Simulation summary

With r2SCAN+rVV10, we obtain for the (10-10) surface of FePt2 (P-62m) (6.4 Å film) an electron work function of 5.17 eV. Calculations on the (10$\bar{1}$1) face of HfCo$_{6}$Si$_{6}$ (P6/mmm) (t$_{film}$ = 3.7 Å) with r²SCAN yield an electron work function of 4.82 eV.